tetragonal AgTiZr (I4mm) | r2SCAN | bulk modulus 113 GPa
tetragonal AlGaMnSe$_{4}$ (I$\bar{4}$) | r2SCAN+rVV10 | bulk modulus 42 GPa